First-principles data

MACE-MPA-0 (machine-learned potential) run on LaLiO2 (R-3m) finished: cell volume per atom = 18.0 Å^3/atom
PET-MAD-S 1.6 (machine-learned potential) run on AgPtSb (F4̄3m) finished: polycrystalline longitudinal sound velocity = 3.588 km s⁻¹, isotropic aggregate V_S = 1.011 km s⁻¹, Debye temperature from elastic constants = 124.4 K